Pb2Sn2SeS3 (space group Fmm2) by DFT-LDA → average bond length from Se to its 6 closest atoms 2.939 Å
MgZnSSe (space group P3m1), (11-20) surface, 6.1 Å film by DFT (PBE) → E_surf 0.4 J/m²
Ta2W2Mo (space group I4mm, #107) by PET-MAD-S 1.6 (machine-learned potential) → elastic stiffness coefficient c44 79.93 GPa, Poisson's ratio ν_H in the Hill approximation 0.318, aggregate compressional wave velocity V_P 4.201 km s⁻¹, polycrystalline shear wave velocity 2.171 km s⁻¹, Debye characteristic temperature from elastic data 283.4 K
alpha-PbO2-type titanium dioxide, neutral vacant O site, 24-atom cell, O-rich by DFT (PBEsol) → formation energy E_f 5.5 eV